Calculated properties

With DFT (r2SCAN), we obtain for Au at the Σ9 symmetric tilt boundary with GB plane (221) and tilt axis [1-10] in bcc Mo (replacing the most tightly squeezed molybdenum atom, one solute atom for every 0.89 nm²) (remark: this method missed its lab check) an impurity segregation energy with respect to the substitutional position in bulk Mo (negative = attractive) of -1.31 eV.

With r2SCAN on r2SCAN+rVV10 geometries, we obtain for As-substituted 2H-MoS2 (P63/mmc, 1.56% of S replaced, N_As = 5.8×10²⁰ cm⁻³) (bulk layered structure, periodically repeated neutral impurities, r2SCAN+rVV10 lattice of the pure host, spin-orbit coupling not included) (remark: not checked against measurements) a band velocity at EF normalised to the undoped value after correction for band folding by the dopant array of 0.95, an unfolded-band spectral weight at kF of 88 %, an As character of the band at the Fermi surface of 3.0 % and a fraction of the band on the replaced host atom prior to doping, at the Fermi surface of 0.5 %.

Calculations on a Cl atom (bonded to Ti, and to Hf of the surface) of intact adsorbed TiCl4 on bare monoclinic HfO2(001) (coverage 0.95 per nm²) with r2SCAN+rVV10 (remark: the surface is metastable, as it has a lower form; at best metastable, as a reacted form is lower) yield a length of the Cl–Ti bond of 2.38 angstrom, a Cl–Hf bond length to the surface of 2.64 angstrom and a z coordinate relative to the highest non-hydrogen atom of the slab without adsorbate of 1.4 angstrom.

Calculations on Zr migration by the vacancy mechanism in W (Pm-3n) (on W's site, paired with a vacancy of W) with DFT (r2SCAN) yield a Bader atomic charge of zirconium in the transition-state configuration of 1.21 e, a μ(Zr) at the transition state of 0 Bohr magnetons, a transition-state relaxation volume of -0.9 Å^3 and a minimum Zr-W distance at the transition state of 2.57 angstrom.

With harmonic transition-state theory on RPBE//rev-vdW-DF2, we obtain for the RuO4* → RuO3* + O* step on CsCl-type RuSi(110) with Ru/Si termination and 16.5 Ru atoms nm⁻² of precoverage (surface cell area 0.97 nm²) (remark: the surface itself rearranges; it may split as it lands; the program warned about an electronic state; may be too fast, as any rise to the separated fragments isn't counted) a log10(kf/s⁻¹) at 200 °C of 12.3, a log10(kf/s⁻¹) at 300 °C of 12.4 and a log10(kf/s⁻¹) at 400 °C of 12.5.

Calculations on a complex of a H interstitial defect and a Zr dopant on an Al site in w-aluminium nitride (charge +1, spin 1/2, about Cs symmetry, nucleus: Zr with 5 N at 2.04 to 2.90 Å and 1 H at 2.09 Å, part of the defect, 2.09 Å from the atom with the most spin) with r2SCAN on HSE06 geometries (remark: this charge is never the stable one; the sign means little, as η is near 1) yield a ⁹¹Zr quadrupole coupling constant CQ of -24.7 MHz.

With HSE06 on r2SCAN+rVV10 geometries, we obtain for Ca-Si co-doped wurtzite AlN with 16.7% Ca and 16.7% Si on the cation sites ((0001) film, -2% biaxial strain, one Al32Ca8Si8N48 SQS, lowest-barrier unconstrained switching path found, 48 f.u.) a theoretical band gap (at the transition state) of 3.54 eV.

Calculations on the metal atom (of those within 4 Å) whose 1s level changes most at an O vacancy (charge +2) in amorphous In-Ga-Zn oxide (In:Ga:Zn = 1:3:2) with LAK on r2SCAN geometries (remark: such values missed their lab check; a learned potential made the glass; some sites include a lasting rearrangement of the glass) yield a magnitude of the ⁷¹Ga quadrupole coupling constant C_Q, averaged over 14 sites where the metal is Ga of 28.4 MHz, a lowest gallium-71 quadrupolar coupling magnitude C_Q across 14 sites where the atom is gallium of 7.4 MHz, a largest magnitude of the ⁷¹Ga quadrupole coupling constant C_Q over 14 sites where the metal is Ga of 63.5 MHz and a 1σ width of the distribution of ⁷¹Ga quadrupolar coupling magnitudes C_Q over 14 sites where that atom is gallium of 15.2 MHz.

Calculations on a complex of a N dopant on an O site and an Al dopant on a Zr site in hafnium zirconate (HfZrO4) (Pc, no. 7) (polar orthorhombic phase, Hf and Zr in alternate (001) planes, charge +1, at a 3-fold site of O, C1 symmetry, atom: the defect's Al, with 4 O and 1 N as neighbours) with DFT (r2SCAN) yield an Einstein wavenumber ν̃_E in the stiffest direction with the remaining atoms held fixed of 530 cm-1, a single-atom vibrational frequency along the axis of intermediate stiffness with all other atoms frozen of 420 cm-1 and an Einstein wavenumber along the softest principal axis (all other atoms fixed) of 303 cm-1.

Calculations on amorphous ZrO2 with one added Rh atom (total cell charge +2, mean over cells of the lowest-energy site) with DFT (r2SCAN) (remark: this method missed its lab check; a learned potential made the glass) yield a d_min(Rh–X), X = any neighbouring atom of 2.02 angstrom.

Calculations on AlN with dual cation substitution by Zn (16.7%) and Ti (16.7%) in the layered-hexagonal (h-BN-type) phase, layers held planar (lattice-matched in plane to wurtzite (0001), biaxially strained by -2%, one SQS supercell (Al32Zn8Ti8N48)) with HSE06 on r2SCAN+rVV10 geometries (remark: this method missed its lab check) yield a theoretical band gap (counting any defect levels) of 1.80 eV.

With PW6B95-D3(BJ)//ωB97X-D3(BJ), we obtain for the pre-reaction complex for the gas-phase abstraction reaction RuF5 + CH3 → RuF4 + CH3F (quintet) (remark: not checked against measurements) a H − H(separated reactants) at 298 K of -96.4 kJ mol⁻¹.

Calculations on threefold-coordinated Ge atom bonded to two Ge and one O, close to the SiO2/Ge(001) interface (0.6 Å into the Ge from interface 1, total charge 0, reaction: Ge• + H2 → Ge-H + H) with r2SCAN+rVV10 (remark: one path at one site in one model; not checked against measurements) yield a ΔE(∞), reactants and products each at infinite separation of 1.48 eV.

Calculations on an O atom (bonded to 2 In and 2 Zn; 3.01 Å from the defect) at interstitial H (charge -1; as H on metal; nearest metals Zn at 1.6 Å, Zn at 1.7 Å, Zn at 3.2 Å, Zn at 3.2 Å and Zn at 3.2 Å) in amorphous oxide of In and Zn in the atomic ratio 1:2 with DFT (r2SCAN) (remark: not checked against measurements; a learned potential made the glass; usually not the lowest form at this charge; without the cell's charged background, about 0.2 eV higher per unit of positive charge; with the core hole its sign may differ) yield an O 1s binding energy shift without final-state effects, relative to the O average in the defect-free film of 0.21 eV and an initial-state ΔBE(O 1s) vs. the same atom without the defect of -0.13 eV.

With binary-encounter-Bethe (BEB) theory on G0W0 levels//ωB97X-D3(BJ), we obtain for gaseous SnCl3(acac) (name: (acetylacetonato)trichlorotin) (remark: not checked against measurements) a total electron-impact ionization cross section at 70 eV of 28.5 Å², a total electron-impact ionization cross section at 100 eV of 27.8 Å², a total electron-impact ionization cross section at 200 eV of 22.0 Å², a total electron-impact ionization cross section at 500 eV of 12.8 Å² and a total electron-impact ionization cross section at 1000 eV of 7.76 Å².

With RPBE//rev-vdW-DF2, we obtain for the reaction HCl* + O* → OH* + Cl* on Al/Cu-terminated θ-CuAl2(101) (remark: not checked against measurements) a ΔE_rxn (species adsorbed separately) of -1.07 eV.

With r2SCAN ΔSCF on r2SCAN+rVV10 geometries, we obtain for a surface Ti atom (bonded to H and 8 Si, and to C of the adsorbate; level with the adsorbate-free surface's top heavy atom) beside intact adsorbed Ta(NtBu)(NEt2)3 on TiSi2(001) (Strukturbericht C54, clean surface) (areal coverage of 0.64 per square nanometer) (remark: its lab check passed, but had no case like this; the thin slab distorts; the surface is metastable, as it has a lower form; partly dissociated, with a bond stretched by over 18%; at best metastable, as a reacted form is lower; a bond of the surface opens) a Ti 2p3/2 binding energy shift relative to the substrate peak of 0.39 eV, a Ti 2p3/2 BE shift from the substrate line (initial-state part only) of 0.72 eV and a ΔBE_final(Ti 2p3/2) vs. substrate peak of -0.33 eV.

With DFT (PBEsol), we obtain for the band of the O-H stretch of weakly hydrogen-bonded OH bonded to Ga and In (one mode per cell) at the reacting site after the step O-H* + SiH3(NiPr2) → O-SiH3* + HNiPr2 on OH-terminated amorphous InGaZnO4 (6.9 OH nm⁻²) (cell area 1.2 nm²) (remark: one small patch, and a learned potential made the glass; the product may have lower forms) a ⟨d⟩ of the stretching bonds of 0.982 angstrom.

Calculations on W occupying Al sites at a symmetric tilt boundary in CsCl-type NiAl (Σ = 5, boundary plane (210), tilt axis [001]) (solute concentration per unit boundary area: 1.36 nm⁻²) with DFT (r2SCAN) (remark: not checked against measurements) yield a segregation energy at the most favorable site relative to the corresponding bulk NiAl site, negative if segregating of -0.93 eV.

Calculations on a Ge dangling bond (backed by two Si and one Ge) near the interface of SiO2 on relaxed Si0.25Ge0.75(001) (1.4 Å into the Si0.25Ge0.75 from interface 1, total charge 0, reaction: Ge-H → bare Ge + H in a nearby bond) with HSE06 + transition-state theory with a kT/h prefactor (remark: one path at one site in one model; more than one step, with one saddle converged; this method missed its lab check) yield a log10 of the ZPE-corrected forward rate constant in s⁻¹ at 125 °C of -14.3, a log10 of the ZPE-corrected forward rate constant in s⁻¹ at 400 °C of -3.0, a log10(k_reverse [s⁻¹]) at 125 °C, incl. ZPE of 5.5 and a log10(k_reverse [s⁻¹]) at 400 °C, incl. ZPE of 8.8.

With r2SCAN+rVV10 with HSE06 band edges, we obtain for Ag on Al's site in In3AlAs4 (P-43m) (an ordered alloy, in the growth that favours it most, with chemical potentials relative to the elements of 0 eV for Ag and -1.22 eV for Al) (remark: not checked against measurements) a formation energy (charge -1, Fermi level at VBM) of 2.23 eV, a formation energy (charge -2, Fermi level at VBM) of 2.81 eV and a defect formation energy E^f for a mid-gap Fermi level of 1.71 eV.

With rev-vdW-DF2, we obtain for the reaction Ru(CH3C(O)CHC(CH2)O)* → Ru* + CH3C(O)CHC(CH2)O* on Al/Ru-terminated RuAl(110) (remark: this method puts whole depositions too far uphill) a ΔE_rxn (species adsorbed separately) of 0.28 eV.

Calculations on the recoil ejection of H from the surface of initially bare Si(100), with buckled dimers (p(2×2)), then modified (added H: 6.8 per nm²) (kick along the outward normal to the H atom, which has 1 H-Si bond to the surface and is outermost, 1.18 nm² cell at 0 K, one trajectory after a recoil of 3.707 eV) with r2SCAN molecular dynamics yield a mag. moment on the H (atomic spheres, 2.13 fs) of 0.00 Bohr magnetons, a mag. moment on the H (atomic spheres, 4.92 fs) of 0.00 Bohr magnetons, a mag. moment on the H (atomic spheres, 9.08 fs) of 0.32 Bohr magnetons and a mag. moment on the H (atomic spheres, 15 fs) of 0.36 Bohr magnetons.

With LAK on r2SCAN geometries, we obtain for an In atom (bonded to 5 O at 2.04 to 2.33 Å) in amorphous In-Zn oxide (In:Zn = 1:1) (defect-free, quenched sample 7) (remark: such values missed their lab check, which had only other elements; a learned potential made the glass) a ¹¹⁵In quadrupolar coupling constant C_Q of 236 MHz.